crystal, space group, theory, m*_DOS (electrons) [m_0], effective density of states in the conduction band at 300 K [per cm³], energy difference between the first and second conduction bands [eV], effective mass of holes [m_0], hole DOS effective mass [m_0], effective density of states in the valence band at 300 K [per cm³]
hexagonal ordered K₀.₅Na₀.₅S, No. 189, r2SCAN+rVV10, 1.4, 4.2e+19, 0.21, 1.9, 3.0, 1.3e+20